| Crystal | Theory | Remark | Transition level above valence band (+1/0) [eV] | Transition level below conduction band (+1/0) [eV] | Transition level relative to the vacuum level (+1/0) [eV] | Transition level above valence band (0/-1) [eV] | Transition level below conduction band (0/-1) [eV] | Transition level relative to the vacuum level (0/-1) [eV] |
|---|---|---|---|---|---|---|---|---|
| Fe on Mo's site beside O on S's site in free-standing monolayer 2H-MoS2 | r2SCAN+rVV10 with spin–orbit coupling | such values missed their lab check | 0.28 | 1.45 | -5.85 | 1.20 | 0.53 | -4.92 |